Computed values

- tetragonal Pt2Ge (I4/mmm, no. 139): DFT-r2SCAN nearest neighbours (Pt–Ge) 2.54 Å
- orthorhombic TaAlSr4O8 (Cmmm, no. 65): DFT-r2SCAN nearest neighbours (Al–O) 1.91 Å, nearest neighbours (Ta–O) 1.96 Å, nearest neighbours (Sr–O) 2.46 Å
- monoclinic Mn3Sr8N9 (P2_1/c, no. 14): DFT-r2SCAN nearest neighbours (Mn–N) 1.68 Å, nearest neighbours (Sr–N) 2.55 Å
- CdMnCrS4 (Imma): DFT-r2SCAN nearest neighbours (Cr–S) 2.42 Å, nearest neighbours (Mn–S) 2.44 Å, nearest neighbours (Cd–S) 2.50 Å
- orthorhombic ZnPdLaCa (Amm2, no. 38): DFT-r2SCAN nearest neighbours (Pd–Zn) 2.72 Å, nearest neighbours (La–Pd) 3.07 Å, nearest neighbours (Ca–Zn) 3.09 Å
- Ti5Ga2Sb2 (Cmce): DFT-r2SCAN nearest neighbours (Ga–Ga) 2.59 Å, nearest neighbours (Ti–Ga) 2.61 Å, nearest neighbours (Ti–Sb) 2.79 Å
- NaAuSiH6 (P1): r2SCAN+rVV10 nearest neighbours (Si–H) 1.48 Å, nearest neighbours (Au–H) 1.63 Å, nearest neighbours (Na–H) 2.23 Å
- trigonal PdTlTeO6 (P-31c, no. 163): DFT-r2SCAN nearest neighbours (Te–O) 1.95 Å, nearest neighbours (Pd–O) 2.02 Å, nearest neighbours (Tl–O) 2.37 Å
- SrCu2ZnGa (Imm2): DFT-r2SCAN nearest neighbours (Cu–Ga) 2.45 Å, nearest neighbours (Cu–Cu) 2.49 Å, nearest neighbours (Cu–Zn) 2.51 Å, nearest neighbours (Sr–Zn) 3.28 Å
- triclinic C11H12ClO4P (P-1, no. 2): r2SCAN+rVV10 nearest neighbours (C–H) 1.08 Å, nearest neighbours (C–C) 1.33 Å, nearest neighbours (C–O) 1.36 Å, nearest neighbours (P–O) 1.47 Å, nearest neighbours (C–Cl) 1.74 Å
- rhombohedral SnPt8Ba3 (R3m, no. 160): DFT-r2SCAN nearest neighbours (Pt–Pt) 2.72 Å, nearest neighbours (Pt–Sn) 2.82 Å, nearest neighbours (Ba–Pt) 3.17 Å
- triclinic C13H15N2O5PS (P-1, no. 2): r2SCAN+rVV10 nearest neighbours (P–S) 1.92 Å
- rhombohedral Y6CmO12 (R-3, no. 148): DFT-r2SCAN nearest neighbours (Cm–O) 2.09 Å, nearest neighbours (Y–O) 2.21 Å
- monoclinic Fe4Ti2ZrAs4 (Pm, no. 6): DFT-r2SCAN nearest neighbours (Fe–As) 2.41 Å, nearest neighbours (Ti–As) 2.53 Å, nearest neighbours (Zr–As) 2.70 Å
- Pt2Cu3Zn (Cmmm): DFT-r2SCAN nearest neighbours (Pt–Cu) 2.59 Å, nearest neighbours (Pt–Zn) 2.60 Å, nearest neighbours (Cu–Cu) 2.63 Å
- Ca2Ni2Si (C2/c): DFT-r2SCAN nearest neighbours (Ni–Si) 2.31 Å, nearest neighbours (Ca–Ni) 2.91 Å
- NaTlPu2Cl8 (P2/m): r2SCAN+rVV10 nearest neighbours (Pu–Cl) 2.66 Å, nearest neighbours (Na–Cl) 2.75 Å, nearest neighbours (Tl–Cl) 3.07 Å
- AcNpHfO6 (P-31c): r2SCAN+U nearest neighbours (Hf–O) 2.09 Å, nearest neighbours (Np–O) 2.14 Å, nearest neighbours (Ac–O) 2.56 Å
- triclinic C5H8O3S (P-1, no. 2): r2SCAN+rVV10 nearest neighbours (C–H) 1.09 Å, nearest neighbours (C–O) 1.21 Å, nearest neighbours (O–S) 1.45 Å
- monoclinic ReOCl4 (P2_1/c, no. 14): r2SCAN+rVV10 nearest neighbours (Re–O) 1.65 Å, nearest neighbours (Re–Cl) 2.27 Å
- C10H10FeN12O2 (P21/c): r2SCAN+rVV10 nearest neighbours (O–H) 0.98 Å, nearest neighbours (C–H) 1.08 Å, nearest neighbours (N–N) 1.31 Å, nearest neighbours (C–N) 1.33 Å, nearest neighbours (Fe–N) 1.96 Å
- orthorhombic DyPoBr (Pmmn, no. 59): r2SCAN+rVV10 nearest neighbours (Dy–Br) 2.81 Å, nearest neighbours (Dy–Po) 3.10 Å
- La3Au4Ga2 (C2/m): DFT-r2SCAN nearest neighbours (Au–Ga) 2.61 Å, nearest neighbours (La–Au) 3.20 Å
- Mn6ZnGeN2 (P4/mmm): DFT-r2SCAN nearest neighbours (Mn–N) 1.93 Å, nearest neighbours (Mn–Ge) 2.79 Å, nearest neighbours (Mn–Zn) 2.81 Å